Calculated properties

PBEsol on HSE06 geometries predicts that a Mg–N defect pair (Mg_In–N_O) in bixbyite In2O3 (charge +2, spin 1, on the In site with 6 O at a mean 2.19 Å, about C1 symmetry, nucleus: In with 5 O at 2.07 to 2.19 Å, 3.07 Å from the atom with the most spin) has a C_Q(¹¹⁵In) of -114 MHz and a spin density integrated over the atom's Voronoi cell of 0.002 electrons.